Simulation summary

crystal & space group & functional & calculated E$_g$ [eV] & observed \\
\hline
VCr$_4$Ga & No. 12 & HSE & 0.0 & - \\
LiNbO3-type LiTaO$_3$ & - & HSE & 5.4 & band gap = 4.7 eV \\
SrIn$_4$ & No. 63 & r²SCAN & 0.0 & - \\
SrNiSi & No. 62 & HSE & 0.0 & - \\
Y$_4$SnTe$_3$ & No. 139 & HSE & 0.0 & - \\
AgNbS$_3$ & No. 63 & HSE & 0.3 & - \\
Na2TcCl2F4 & C2/m & HSE & 3.3 & - \\
NiPt$_3$ & No. 44 & HSE & 0.0 & - \\
CaEuCu2Sb2 & P-3m1 & HSE & 0.0 & - \\
LiTlUBr$_6$ & No. 163 & HSE & 2.8 & - \\
Ba$_3$Hf$_2$TiO$_9$ & No. 164 & r²SCAN & 3.1 & - \\
ordered Mg$_{0.5}$Cd$_{0.5}$S & No. 12 & r²SCAN & 1.5 & - \\